{"compound": "potassium niobium selenide KNbSe2", "space_group": "P6_3/mmc", "method": "G0W0@r2SCAN", "Nv*K* (electrons, G_0W_0)": 15.0, "me* (G0W0, lightest direction) [mₑ]": 0.67, "G₀W₀ conduction-band effective mass in the heavy-mass direction [mₑ]": 0.69, "assured n-type complexity factor calculated with G0W0": 6.1, "assured DOS mass md* for electrons from G₀W₀ [mₑ]": 1.96}